Relaxed structures from a DFT study of a Ge vacancy near the interface of GeO2 on Ge(001)

They can include metastable forms and reference structures, such as a clean host or a free molecule. Learned potentials proposed many of the starting structures, and made any amorphous part.

A periodic cell (Ge247H12O126, charge +1, net moment 1 μB), relaxed in HSE06:
385
Lattice="11.3532 11.3532 0 -11.3532 11.3532 0 0.4811 -0.3806 28.5721" pbc="T T T"
H 4.327 9.344 0.021
O 8.1 13.411 0.007
H -7.016 9.378 0.073
O 4.969 16.252 0.121
O -5.429 12.074 0.498
O 5.747 12.016 0.624
O -3.256 14.057 0.596
O -2.788 8.238 0.79
O 3.18 14.188 0.812
O -2.646 19.646 0.811
H -0.195 5.415 1.043
Ge -6.792 14.958 0.978
Ge 7.19 7.421 1.066
H 0.193 16.843 1.113
O 2.916 2.976 1.25
O -3.629 17.049 1.245
Ge 1.952 7.482 1.255
Ge -1.598 9.476 1.276
Ge -0.83 15.705 1.277
Ge 2.08 18.832 1.319
Ge -1.521 20.937 1.306
Ge 3.834 9.165 1.44
Ge 7.184 12.762 1.367
Ge 2.068 12.944 1.425
Ge -1.204 4.376 1.54
Ge -7.463 9.204 1.508
Ge -4.136 12.79 1.489
Ge -9.518 12.947 1.454
Ge 4.273 15.404 1.503
O 4.273 5.251 1.581
Ge -3.91 7.125 1.657
Ge -2.716 11.182 2.636
Ge 0.245 13.999 2.648
Ge 0.195 19.763 2.632
Ge 2.944 5.74 2.673
Ge 0.167 8.434 2.657
Ge -8.379 11.15 2.71
Ge 3.107 11.152 2.709
Ge 8.594 11.225 2.658
Ge -2.572 16.636 2.71
Ge 2.943 17.004 2.75
Ge 0.086 2.715 2.751
Ge 5.709 8.349 2.793
Ge -5.61 8.373 2.869
Ge 5.896 14.185 2.86
Ge -2.626 5.616 3.035
Ge -5.527 13.998 2.991
Ge -1.292 18.343 4.031
Ge 1.583 4.162 4.072
Ge 1.523 9.902 4.133
Ge 7.165 9.852 4.109
Ge -1.273 12.62 4.051
Ge 10.023 12.622 4.127
Ge 1.503 15.547 4.121
Ge -4.162 9.88 4.162
Ge -7.004 12.541 4.231
Ge 4.488 12.623 4.16
Ge 1.483 21.208 4.168
Ge -4.103 4.196 4.336
Ge 4.381 6.936 4.262
Ge -1.14 7.059 4.261
Ge -4.102 15.478 4.251
Ge 4.394 18.275 4.277
Ge -8.397 14.08 5.549
Ge 2.984 14.089 5.503
Ge -2.72 19.77 5.484
Ge -2.665 2.706 5.625
Ge 0.249 5.57 5.609
Ge -2.683 8.467 5.567
Ge 2.966 8.455 5.577
Ge 5.851 11.247 5.636
Ge 0.115 11.273 5.579
Ge -2.654 14.024 5.579
Ge -5.527 16.907 5.649
Ge 0.082 16.932 5.552
Ge 2.937 19.766 5.582
Ge 0.082 22.604 5.597
Ge -5.53 11.227 5.666
Ge 5.801 16.92 5.722
Ge 1.527 1.33 6.982
Ge -1.223 4.153 7
Ge -4.086 7.037 7.013
Ge 1.613 7 7.038
Ge -6.973 9.795 7.031
Ge 4.398 9.84 7.015
Ge -1.291 9.859 7.026
Ge -4.089 12.651 7.037
Ge 1.559 12.699 6.958
Ge 7.27 12.655 7.049
Ge -6.953 15.456 7.016
Ge -1.274 15.489 6.998
Ge 4.366 15.46 7.039
Ge 1.523 18.331 6.994
Ge -4.097 18.372 6.981
Ge -1.324 21.158 6.99
Ge -2.672 5.586 8.391
Ge 0.142 8.408 8.42
Ge 5.833 8.414 8.426
Ge -8.395 11.258 8.393
Ge 2.969 11.276 8.391
Ge -5.52 14.067 8.442
Ge 0.163 14.091 8.425
Ge 5.819 14.062 8.443
Ge -2.701 16.932 8.392
Ge 2.949 16.91 8.435
Ge 0.109 19.746 8.416
Ge 0.157 2.733 8.45
Ge 3.015 5.56 8.454
Ge -5.523 8.407 8.454
Ge 8.661 11.226 8.469
Ge -2.689 11.251 8.484
Ge -4.101 4.173 9.806
Ge -1.28 6.986 9.847
Ge 1.579 9.834 9.809
Ge -6.972 12.652 9.832
Ge 4.378 12.66 9.845
Ge -4.108 15.53 9.823
Ge -1.299 18.325 9.849
Ge 4.407 18.324 9.848
Ge 1.559 21.172 9.806
Ge -1.252 1.304 9.867
Ge 1.579 4.14 9.877
Ge 4.44 6.985 9.862
Ge -4.125 9.83 9.893
Ge 7.225 9.824 9.885
Ge -1.244 12.677 9.867
Ge 1.557 15.492 9.884
Ge -2.676 2.778 11.23
Ge -8.359 8.426 11.243
Ge 3.008 8.437 11.244
Ge -2.667 14.143 11.238
Ge 0.177 -0.138 11.263
Ge 3.009 2.715 11.3
Ge 0.141 5.571 11.269
Ge 5.835 5.551 11.287
Ge -2.695 8.394 11.293
Ge 8.649 8.391 11.293
Ge -5.588 11.244 11.277
Ge 0.186 11.225 11.259
Ge 5.763 11.24 11.276
Ge 3 14.072 11.303
Ge 0.125 16.918 11.276
Ge 5.823 16.892 11.267
Ge 1.588 7.007 12.628
Ge -4.158 12.746 12.57
Ge 7.19 12.74 12.572
Ge 1.581 18.347 12.632
Ge 1.614 1.242 12.703
Ge 4.417 4.149 12.73
Ge -1.262 4.156 12.717
Ge -4.14 6.967 12.697
Ge 7.22 6.973 12.716
Ge -6.989 9.829 12.747
Ge -1.223 9.807 12.675
Ge 10.119 9.8 12.68
Ge 1.614 12.603 12.71
Ge -1.263 15.51 12.737
Ge 4.417 15.496 12.73
Ge 4.368 9.835 12.757
Ge -2.728 11.317 13.882
Ge 8.612 11.312 13.891
Ge 0.207 2.682 14.066
Ge -2.697 5.598 14.133
Ge 2.962 5.605 14.087
Ge -5.588 8.362 14.134
Ge 0.234 8.385 14.119
Ge 5.767 8.37 14.144
Ge 0.21 14.034 14.083
Ge -5.508 14.07 14.139
Ge 5.843 14.063 14.145
Ge 2.959 16.944 14.092
Ge -2.693 16.954 14.145
Ge 0.228 19.731 14.114
Ge -8.375 11.223 14.267
Ge 2.981 11.234 14.273
Ge -4.05 9.857 15.295
Ge 7.29 9.863 15.323
Ge -1.3 12.607 15.375
Ge 10.052 12.609 15.364
Ge 1.61 4.118 15.479
Ge -1.195 6.97 15.527
Ge 1.617 15.459 15.505
Ge -1.192 18.322 15.532
Ge -4.107 4.169 15.551
Ge 4.262 7.031 15.622
Ge -6.845 12.61 15.632
Ge -4.108 15.527 15.554
Ge 4.259 18.373 15.619
Ge 1.546 9.777 15.726
Ge 4.51 12.609 15.652
Ge 1.541 21.115 15.721
Ge 9.158 8.944 16.561
Ge -2.193 8.95 16.561
Ge -0.467 10.781 16.738
Ge 10.88 10.774 16.714
Ge -2.415 2.895 16.774
Ge -2.415 14.256 16.773
Ge 3.325 3.029 16.901
Ge -0.02 5.277 16.863
Ge 5.631 5.462 16.884
Ge -5.333 11.125 16.882
Ge 6.011 11.127 16.925
Ge 3.333 14.371 16.94
Ge -0.017 16.632 16.87
Ge 5.628 16.806 16.885
O -1.263 4.105 17.299
Ge 2.948 8.405 17.293
O -1.268 15.468 17.307
Ge 2.93 19.731 17.293
O 4.497 4.232 17.485
O 4.489 15.594 17.516
H -4.444 11.973 17.793
H 6.912 11.989 17.81
H 0.578 5.67 18.194
O -4.972 6.402 18.186
O 6.37 6.398 18.204
O -2.927 8.789 18.173
O 8.442 8.768 18.18
H 0.583 17.024 18.2
O 10.832 11.491 18.347
O 8.448 13.542 18.326
O -2.896 13.553 18.329
O 2.564 2.449 18.39
Ge -6.655 9.709 18.366
Ge 4.706 9.708 18.438
O -0.499 11.502 18.375
O 2.619 13.738 18.434
O 2.087 7.433 18.575
O 2.115 18.756 18.612
O -7.387 11.08 19.223
O -0.666 7.489 19.377
O 3.958 11.025 19.353
O -0.652 18.804 19.391
O -5.846 8.72 19.603
O -4.593 15.276 19.621
O 6.745 15.266 19.604
Ge -4.992 7.206 19.739
Ge -2.149 8.39 19.675
O 5.528 8.705 19.657
O 1.117 9.713 19.727
Ge -2.129 19.72 19.678
O 1.119 21.044 19.653
Ge 6.38 7.187 19.764
Ge 0.972 7.98 19.817
Ge -3.071 14.421 19.818
Ge 8.262 14.402 19.82
Ge 0.978 19.319 19.832
Ge -0.253 10.776 19.932
Ge 11.112 10.761 19.895
Ge 2.648 2.984 20.043
Ge 2.657 14.265 20.093
O -1.704 4.027 20.178
O 3.85 4.228 20.247
O -1.687 15.397 20.197
O 3.84 15.524 20.308
O 1.132 3.719 20.435
O -3.397 7.466 20.444
O 1.129 15.014 20.429
O 7.981 7.443 20.454
O 9.746 9.828 20.494
O -1.636 9.85 20.498
Ge -5.858 15.765 20.742
Ge 5.498 15.761 20.739
O -5.706 6.132 20.94
Ge -7.316 11.587 20.869
O 0.26 0.655 20.962
O 5.671 6.127 20.975
Ge 4.041 11.536 21
O 0.212 12.023 21.031
O -8.309 12.997 21.089
O -3.255 13.306 21.147
O 8.063 13.294 21.15
O 3.003 12.933 21.177
Ge -0.371 3.88 21.292
O -5.662 11.972 21.296
Ge -0.349 15.245 21.302
O 5.676 11.984 21.405
O 1.277 7.54 21.476
O 1.23 18.962 21.528
O -7.81 10.264 21.872
O 3.623 10.198 22.026
O -0.401 5.377 22.134
Ge -4.73 13.222 22.056
Ge 6.615 13.262 22.112
O -5.584 14.756 22.156
O 5.805 14.814 22.181
O -0.345 16.738 22.151
O -0.657 2.688 22.516
Ge -0.033 1.072 22.627
O -5.614 8.463 22.576
O -0.641 14.115 22.588
Ge -0.171 12.447 22.674
Ge 0.468 6.707 22.792
Ge 0.485 18.07 22.845
O 5.864 8.418 22.884
Ge -6.894 9.534 23.151
O -1.401 11.377 23.223
Ge 4.523 9.476 23.329
O 10.165 11.318 23.265
H -7.261 14.412 23.529
O 1.407 1.032 23.61
O -0.866 7.536 23.612
O -3.617 6.466 23.701
O -4.333 12.87 23.701
O 3.217 3.375 23.767
Ge -5.195 7.227 23.765
O 7.026 12.914 23.75
O -0.855 18.773 23.77
O 1.737 6.259 23.903
O 1.104 12.374 23.864
O -3.591 17.703 23.944
O 4.73 6.107 24.032
Ge 6.18 7.117 24.032
O 4.725 17.553 23.953
O 1.757 17.668 23.961
O -8.084 8.662 24.062
O -6.292 10.86 24.125
H 3.452 14.751 24.097
O 3.326 8.573 24.212
O 2.505 14.905 24.16
O 5.126 10.793 24.305
Ge 2.109 2.316 24.57
Ge -2.092 6.747 24.606
Ge 3.228 6.868 24.593
Ge -4.754 11.462 24.625
Ge 3.259 18.344 24.56
O -3.414 10.347 24.663
O 7.999 10.422 24.692
Ge 6.645 11.523 24.709
Ge -2.065 18.052 24.809
O 0.818 3.414 24.91
Ge -1.812 11.058 24.89
Ge 9.625 11.091 24.913
Ge 1.658 13.619 24.958
O -1.346 5.264 25.145
O -5.287 8.276 25.174
O -0.773 9.818 25.5
O 6.025 7.926 25.584
O -1.398 16.58 25.551
O -0.761 21.159 25.57
H 9.643 12.356 25.746
H -1.831 12.294 25.772
O 0.243 14.268 25.793
O -8.432 12.869 25.9
Ge -0.178 4.292 26.003
O -2.595 7.685 26.01
O 2.795 12.795 25.989
O -2.526 19.097 26.134
O 3.08 6.627 26.32
O -4.869 12.074 26.26
O 6.468 12.169 26.323
O 3.226 18.262 26.306
Ge -4.231 8.056 26.526
O 1.769 10.094 26.542
O -9.54 10.186 26.501
Ge -0.209 15.777 26.543
O -1.047 3.017 26.828
Ge 7.245 8.106 26.789
O 0.44 7.696 26.878
Ge 0.199 9.412 26.864
Ge 0.27 20.832 26.907
Ge -8.624 11.56 27.023
O 0.544 19.113 27.014
Ge 2.699 11.449 27.081
O 1.24 16.495 27.135
O 0.836 5.072 27.203
O -4.932 6.663 27.288
Ge 1.703 6.594 27.419
O 4.272 10.796 27.426
O -4.421 9.498 27.5
O 7.055 9.677 27.511
O -7.082 10.901 27.51
Ge -5.341 10.997 27.54
Ge 1.919 18.1 27.462
Ge 5.985 11.073 27.576
O -3.291 4.355 27.677
O 6.928 6.941 28.053
O -1.092 15.342 28.096
Ge -2.051 3.248 28.241
Ge -3.123 15.127 28.155
Ge -4.429 5.448 28.438
O -0.563 9.895 28.364
O -9.525 12.149 28.392
O -0.44 21.36 28.417
O 1.839 11.964 28.506

A periodic cell (Ge247H12O126), relaxed in HSE06:
385
Lattice="11.3532 11.3532 0 -11.3532 11.3532 0 0.4811 -0.3806 28.5721" pbc="T T T"
H 4.27 9.309 0.02
H -7.016 9.329 0.086
O -3.555 13.519 0.055
O 5.012 16.211 0.104
O -5.695 11.779 0.648
O 5.821 11.92 0.637
O -2.773 8.224 0.779
O -8.373 14.151 0.839
O 3.172 14.205 0.807
O -2.695 19.791 0.805
H -0.164 5.429 1.071
Ge -6.806 14.919 1.081
Ge -1.031 15.874 1.145
H 0.045 16.987 1.105
Ge 7.347 7.35 1.31
Ge 1.929 7.507 1.281
Ge -1.606 9.477 1.294
Ge 2.076 18.822 1.308
Ge -1.49 20.986 1.301
Ge -4.269 12.617 1.372
Ge 7.22 12.753 1.356
Ge -9.447 12.893 1.448
Ge 1.972 13.03 1.399
Ge -1.16 4.36 1.522
O 4.152 5.237 1.46
Ge -7.46 9.186 1.526
Ge 3.792 9.207 1.452
Ge 4.277 15.408 1.494
Ge -3.894 7.108 1.642
Ge -2.767 16.929 2.539
Ge -2.758 11.177 2.62
Ge 0.111 14.157 2.551
Ge 0.203 19.767 2.627
Ge 0.157 2.715 2.732
Ge 2.956 5.771 2.67
Ge 0.147 8.442 2.678
Ge 3.029 11.213 2.684
Ge 8.636 11.255 2.678
Ge 2.94 17.005 2.743
Ge 5.694 8.417 2.78
Ge -8.323 11.143 2.755
Ge 5.895 14.17 2.834
Ge -5.596 8.352 2.867
Ge -5.522 13.995 2.893
Ge -2.611 5.589 3.014
Ge -1.302 12.673 3.981
Ge -1.291 18.325 4.011
Ge 1.619 4.169 4.073
Ge 1.499 9.927 4.133
Ge 7.171 9.884 4.113
Ge 4.468 12.628 4.137
Ge 10.071 12.646 4.127
Ge -4.121 15.562 4.105
Ge 1.474 15.552 4.087
Ge 4.389 6.988 4.249
Ge -4.155 9.86 4.167
Ge -6.932 12.549 4.231
Ge 1.498 21.205 4.169
Ge -4.1 4.181 4.316
Ge -1.143 7.04 4.259
Ge 4.398 18.264 4.272
Ge 0.078 11.318 5.539
Ge -8.361 14.074 5.539
Ge -2.686 14.099 5.482
Ge 2.966 14.102 5.473
Ge 0.095 16.951 5.541
Ge -2.707 19.774 5.462
Ge -2.646 2.714 5.615
Ge 0.261 5.569 5.605
Ge -2.68 8.452 5.568
Ge 2.949 8.475 5.568
Ge 5.847 11.273 5.627
Ge -5.532 16.915 5.603
Ge 2.952 19.766 5.581
Ge 0.102 22.605 5.598
Ge -5.505 11.223 5.675
Ge 5.808 16.91 5.711
Ge 1.545 12.713 6.933
Ge -4.097 18.375 6.949
Ge -1.214 4.159 7
Ge -4.087 7.03 7.011
Ge 1.61 7.016 7.034
Ge -6.961 9.8 7.028
Ge -1.296 9.88 7.002
Ge 4.397 9.854 7
Ge -9.803 12.686 6.974
Ge -4.072 12.698 6.993
Ge 7.273 12.671 7.04
Ge -6.941 15.474 7.001
Ge -1.288 15.504 6.957
Ge 4.357 15.46 7.021
Ge 1.531 18.338 6.989
Ge -1.32 21.162 6.979
Ge 0.171 2.734 8.441
Ge -2.666 5.591 8.391
Ge 3.018 5.571 8.441
Ge 0.135 8.429 8.406
Ge 5.835 8.418 8.402
Ge -8.383 11.261 8.393
Ge 2.96 11.29 8.372
Ge -5.512 14.08 8.426
Ge 0.149 14.108 8.399
Ge 5.817 14.075 8.433
Ge -2.7 16.943 8.372
Ge 2.954 16.917 8.429
Ge 0.115 19.755 8.41
Ge -5.519 8.409 8.45
Ge 8.662 11.232 8.456
Ge -2.689 11.282 8.456
Ge -4.102 4.181 9.802
Ge -6.943 6.977 9.846
Ge -1.281 7.003 9.839
Ge 4.444 6.994 9.849
Ge -9.788 9.824 9.803
Ge 1.579 9.847 9.798
Ge -6.962 12.664 9.824
Ge 4.373 12.669 9.832
Ge -4.101 15.54 9.811
Ge -1.297 18.331 9.837
Ge -1.246 1.307 9.854
Ge 1.586 4.149 9.868
Ge 7.226 9.824 9.87
Ge -4.12 9.85 9.872
Ge -1.241 12.689 9.854
Ge 1.55 15.499 9.868
Ge -2.672 2.782 11.218
Ge -8.356 8.431 11.245
Ge 3.009 8.446 11.23
Ge -2.664 14.151 11.231
Ge 0.181 -0.133 11.258
Ge 3.015 2.722 11.294
Ge 0.142 5.581 11.257
Ge 5.838 5.557 11.276
Ge -2.696 8.414 11.286
Ge 8.652 8.395 11.286
Ge 0.186 11.238 11.251
Ge 5.763 11.245 11.258
Ge -5.583 11.252 11.272
Ge 2.994 14.083 11.295
Ge 0.126 16.925 11.271
Ge 5.825 16.902 11.265
Ge 1.589 7.017 12.617
Ge 7.194 12.741 12.557
Ge -4.153 12.752 12.567
Ge 1.584 18.35 12.635
Ge 1.617 1.249 12.698
Ge -1.261 4.164 12.706
Ge 4.424 4.156 12.725
Ge -4.14 6.979 12.694
Ge 7.224 6.974 12.711
Ge -6.986 9.838 12.747
Ge -1.22 9.82 12.672
Ge 4.37 9.841 12.744
Ge 10.124 9.804 12.677
Ge 1.61 12.613 12.707
Ge -1.26 15.515 12.735
Ge 4.413 15.507 12.727
Ge -2.724 11.329 13.887
Ge 8.615 11.317 13.885
Ge 0.207 2.689 14.059
Ge -2.696 5.603 14.126
Ge 2.961 5.612 14.075
Ge -5.589 8.369 14.138
Ge 0.236 8.392 14.112
Ge 5.769 8.377 14.132
Ge 0.209 14.04 14.091
Ge -5.503 14.073 14.139
Ge 5.848 14.069 14.127
Ge -2.693 16.953 14.147
Ge 2.959 16.951 14.106
Ge 0.231 19.735 14.118
Ge -8.373 11.233 14.27
Ge 2.981 11.239 14.26
Ge -4.048 9.863 15.294
Ge 7.293 9.866 15.315
Ge -1.302 12.616 15.392
Ge 10.052 12.616 15.362
Ge 1.612 4.126 15.47
Ge -4.105 4.169 15.546
Ge -1.193 6.974 15.521
Ge 1.617 15.461 15.521
Ge -1.192 18.323 15.533
Ge 4.266 7.035 15.607
Ge -6.844 12.621 15.64
Ge 4.514 12.618 15.628
Ge -4.099 15.517 15.562
Ge 4.256 18.389 15.637
Ge 1.55 9.783 15.721
Ge 1.545 21.123 15.729
Ge 9.159 8.948 16.559
Ge -2.192 8.951 16.559
Ge -0.466 10.781 16.74
Ge 10.879 10.781 16.715
Ge -2.415 2.897 16.784
Ge -2.414 14.252 16.817
Ge 3.325 3.049 16.905
Ge -0.02 5.279 16.858
Ge 5.635 5.465 16.865
Ge -5.325 11.134 16.884
Ge 6.011 11.141 16.905
Ge 3.345 14.363 16.941
Ge -0.02 16.639 16.882
Ge 5.63 16.806 16.882
O -1.265 4.111 17.304
Ge 2.958 8.41 17.282
O -1.266 15.473 17.33
Ge 2.937 19.761 17.327
O 4.488 4.26 17.496
O 4.492 15.595 17.519
H -4.429 11.987 17.782
H 6.912 12.003 17.789
H 0.583 5.675 18.187
O -4.95 6.371 18.193
O 6.402 6.42 18.155
O -2.923 8.784 18.172
O 8.447 8.776 18.179
H 0.583 17.057 18.204
O 10.825 11.5 18.348
O 8.453 13.532 18.335
O 2.537 2.484 18.384
Ge -6.626 9.723 18.395
Ge 4.719 9.718 18.419
O -0.509 11.492 18.38
O -2.891 13.54 18.373
O 2.678 13.684 18.435
O 2.098 7.445 18.57
O 2.124 18.807 18.661
O -7.297 11.106 19.273
O -0.654 7.492 19.365
O 3.973 11.009 19.367
O -0.631 18.848 19.396
O -5.823 8.698 19.605
O 5.574 8.732 19.623
O 6.751 15.233 19.627
O -4.573 15.296 19.62
Ge -4.98 7.179 19.742
Ge 6.398 7.199 19.719
Ge -2.144 8.379 19.672
O 1.117 9.723 19.736
Ge -2.125 19.732 19.68
O 1.117 21.102 19.71
Ge 0.981 7.989 19.812
Ge 8.267 14.37 19.843
Ge -0.263 10.775 19.941
Ge 11.085 10.795 19.911
Ge -3.079 14.403 19.87
Ge 0.984 19.373 19.88
Ge 2.631 2.966 20.053
Ge 2.682 14.205 20.097
O -1.692 3.986 20.192
O -1.674 15.361 20.214
O 3.883 4.146 20.293
O 3.85 15.476 20.329
O -3.381 7.438 20.439
O 7.99 7.43 20.436
O 1.135 14.93 20.38
O 1.145 3.755 20.47
O -1.639 9.836 20.506
O 9.721 9.85 20.495
Ge -5.831 15.793 20.746
Ge 5.506 15.733 20.76
O -5.698 6.108 20.944
O 5.614 6.168 20.9
Ge -7.32 11.619 20.923
O 0.152 0.724 20.974
Ge 4.07 11.485 21.023
O 0.181 12.026 21.038
O -8.456 12.923 21.053
O 3.02 12.875 21.19
O -3.287 13.329 21.229
O 8.075 13.276 21.188
Ge -0.366 3.882 21.316
Ge -0.312 15.224 21.289
O 5.697 11.959 21.43
O -5.719 12.126 21.39
O 1.286 7.548 21.47
O 1.214 19.04 21.581
O -7.768 10.267 21.905
O 3.696 10.109 22.022
O -0.256 16.762 22.036
O -0.424 5.409 22.104
Ge 6.624 13.238 22.15
Ge -4.755 13.334 22.177
O 5.819 14.795 22.208
O -5.451 14.938 22.223
O -0.627 2.734 22.592
O -5.59 8.458 22.577
O -0.577 14.134 22.613
Ge -0.086 1.083 22.663
Ge -0.137 12.456 22.695
Ge 0.471 6.713 22.78
Ge 0.485 18.071 22.86
O 5.895 8.341 23.065
Ge -6.855 9.532 23.183
O 10.108 11.318 23.265
O -1.385 11.425 23.278
Ge 4.543 9.423 23.38
O -0.847 7.548 23.614
O 1.316 0.994 23.697
O 3.452 2.822 23.697
O -3.595 6.445 23.687
Ge -5.176 7.207 23.755
O 1.195 12.351 23.812
O -4.374 12.947 23.823
O 7 12.889 23.797
O -0.896 18.709 23.761
O 1.751 6.234 23.866
O 4.738 17.541 23.949
H 3.891 3.607 24.04
O -3.598 17.601 23.994
O 1.77 17.666 23.959
O 4.677 6.036 24.08
O -8.054 8.652 24.071
H 3.551 14.728 24.087
O 2.601 14.872 24.124
Ge 6.176 6.996 24.175
O -6.267 10.849 24.176
O 3.321 8.557 24.266
O 5.107 10.767 24.337
Ge 2.113 2.233 24.633
Ge -2.069 6.727 24.591
Ge 3.198 6.856 24.632
O 7.967 10.344 24.635
Ge 3.272 18.335 24.566
O -3.405 10.421 24.725
Ge -4.766 11.504 24.707
Ge 6.642 11.468 24.73
Ge -2.053 17.942 24.842
O 1.021 3.556 24.924
Ge 9.59 10.989 24.906
Ge -1.797 11.12 24.949
Ge 1.747 13.589 24.926
O -1.302 5.239 25.093
O -5.251 8.257 25.16
O -0.777 9.857 25.545
O -1.285 16.483 25.452
O -0.84 21.01 25.52
O 6.027 7.62 25.804
H 9.619 12.219 25.792
H -1.798 12.355 25.829
O 0.328 14.199 25.753
O 2.893 12.748 25.939
Ge -0.133 4.291 25.983
O -2.567 7.655 26
O -8.605 12.863 26.086
O -2.515 18.937 26.206
O 3.033 6.579 26.345
O 3.233 18.275 26.31
O -9.662 10.159 26.376
O -4.915 12.034 26.392
O 6.546 12.041 26.373
Ge -4.207 8.011 26.515
O 1.796 10.092 26.549
Ge -0.178 15.68 26.547
O -0.999 2.985 26.769
O 0.442 7.715 26.864
Ge 0.219 9.434 26.887
Ge 0.203 20.752 26.87
Ge 7.288 7.866 26.975
O 0.52 19.048 27.045
Ge -8.708 11.431 27.052
Ge 2.746 11.443 27.073
O 1.297 16.44 27.075
O -4.904 6.601 27.246
O 0.762 5.098 27.255
O -7.154 10.679 27.323
Ge -3.888 14.171 27.341
O 4.3 10.762 27.449
Ge 1.668 6.6 27.46
O -4.407 9.442 27.494
Ge 1.916 18.042 27.451
O 7.028 9.494 27.558
Ge -5.45 10.855 27.593
Ge 6.028 10.936 27.608
O -3.229 4.342 27.661
O -1.049 15.246 28.016
O -5.464 14.547 28.144
Ge -1.989 3.224 28.204
O 7.104 6.71 28.279
Ge -4.393 5.414 28.421
O -0.517 9.895 28.405
O -0.495 21.353 28.355
O -9.553 11.794 28.529
O 1.847 12 28.457
O 8.617 13.024 28.564
